At the r2SCAN level, NaErO2 (C2/c, monoclinic) (remark: 4f moments left out) shows a magnetic moment per atom of 0.00 Bohr magnetons per atom.
According to r2SCAN, RbMgMnSb2 (I-4m2) has a V/N of 31.2 Å³ per atom.
According to r2SCAN, Cs2CdGeCl6 (Fm-3m, cubic) has a computed electronic band gap of 2.16 eV.
According to HSE06, chalcopyrite-type zinc silicon diphosphide has a computed electronic band gap of 1.98 eV. In experiments on it, the band gap is 2.13 eV (77 K, pseudodirect, possibly indirect or defect-related; E perpendicular to c, absorption).
According to r²SCAN+rVV10, PdTe6Cl2 (P2_1/c, monoclinic) has a V/N of 32.4 Å³ per atom.
At the r2SCAN level, K4FeTe3O12 (R-3m, rhombohedral) shows a V/N of 13.4 Å³ per atom.
According to r2SCAN, Ce2Ni2Sn7As9 (P-3m1, trigonal) has a computed electronic band gap of 0.00 eV.
At the PBEsol level, LaPt2Al (Cmcm, orthorhombic) shows a heat of formation of -1.09 eV/atom.
At the r²SCAN+rVV10 level, LuSbO4 (I4_1/a, tetragonal) shows a V/N of 12.0 Å³ per atom.
According to r2SCAN, La2H5 (I41/amd) has a computed electronic band gap of 0.00 eV.
At the r²SCAN+U level, Sc2V3F15 (P2/m, monoclinic) shows a computed smallest direct gap of 1.78 eV.
At the r²SCAN+rVV10 level, α-lanthanum metaborate shows a mass density of 4.25 g/cm³, an energy relative to the most stable decomposition products of 20 meV per atom and a cohesion energy of 7.04 eV/atom. In experiments on LaB3O6 (C2/c), the density is 4.219 g/cm³ (single crystal, calculated from X-ray cell).